DFT results

freestanding (-111)-oriented monoclinic HfO2 (P21/c) thin film with a thickness of 6 cation layers, bare, doped with 1 Ta for Hf and 1 N for O per 44 Å² cell, dopants in the second cation layer | r²SCAN+rVV10 (remark: not checked against measurements) | mean effective coordination number (ECoN) of Ta: 6.8 | average Ta bond length: 2.064 Å | mean Bader charge qB of tantalum: 2.92 e | mean number of cations bound to N: 4 | average N bond length: 2.120 Å | mean Bader charge qB of nitrogen: -1.63 e